## CuNi4Ta (F-43m, no. 216)
DFT-PBEsol results
density of states N(E) averaged over approximately E_F ± 0.2 eV: 0.672 states/eV per atom
arithmetic mean of the Voigt and Reuss shear moduli: 109.8 GPa
Hill Young's modulus E_H: 285.0 GPa
c11: 356.4 GPa
c12: 175.6 GPa
c44: 125.0 GPa

## RbTl2InBr4 (P2/m)
hybrid DFT (HSE06) results
calculated E_gap: 2.67 eV

## NiIrMnTa (Pmmm, no. 47)
DFT (r2SCAN) results
volume: 13.7 Å3/atom

## AlInPSb (Pmm2, no. 25)
DFT (r2SCAN) results
volume: 27.1 Å3/atom

## Rb3LaBr6 (R-3)
DFT-PBEsol results
c44: 4.42 GPa
ν_H: 0.347
longitudinal sound velocity v_l (polycrystalline): 2.215 km s⁻¹
polycrystalline transverse sound velocity: 1.073 km s⁻¹
θ_D from elastic constants: 102.6 K

## Hf2Pd3Ag (P4mm)
hybrid DFT (HSE06) results
c33: 250.0 GPa
c44: 67.12 GPa
ν_H: 0.316
longitudinal sound velocity v_l (polycrystalline): 4.403 km s⁻¹
polycrystalline transverse sound velocity: 2.282 km s⁻¹
θ_D from elastic constants: 294.1 K

## GaLa3C (Pm-3m, no. 221)
hybrid DFT (HSE06) results
bulk modulus: 59 GPa

## Al2Mg2Sr (I4/mmm, no. 139)
hybrid DFT (HSE06) results
density of states N(E) averaged over approximately E_F ± 0.2 eV: 0.427 states/eV per atom

## ZrGeO4 (I4_1/amd, no. 141), under biaxial strain of +1% in the (001) plane
rigid-ion Morse (force field) results
ΔE vs. the undeformed cell: 3.606 meV atom⁻¹
average of the two in-plane principal stresses (tension taken as positive): 4.817 GPa

## RuGe2 (I4/mcm, no. 140)
SevenNet-l3i5 (machine-learned potential) results
formation energy per atom: -0.23 eV atom⁻¹

## Ti5S4 (I4/m, no. 87)
DFT-PBEsol results
lowest q = 0 optical phonon frequency ν_opt (minus sign if imaginary): 144.4 cm-1

## Ga2Zn2Y (I4/mmm, no. 139), under an applied pressure of 4.5 GPa
r2SCAN+SOC results
calculated E_gap: 0.00 eV

## RhLaLi2O4 (P2/m, no. 10)
DFT (r2SCAN) results
remark: doubtful
electron effective mass m*: 2.32 m₀

## Al4InAsSb4 (R3m, no. 160)
PET-OMat-S (machine-learned potential) results
c44: 23.65 GPa
ν_H: 0.269
estimated Vickers hardness (empirical correlation): 3.965 GPa
longitudinal sound velocity v_l (polycrystalline): 4.372 km s⁻¹
polycrystalline transverse sound velocity: 2.459 km s⁻¹
θ_D from elastic constants: 262.1 K

## Cs2RbP (Fm-3m, no. 225)
DFT-PBEsol results
calculated direct band gap: 1.246 eV

## Sn2ZrS4Se2 (P3m1, no. 156)
DFT (LDA) results
calculated direct band gap: 1.108 eV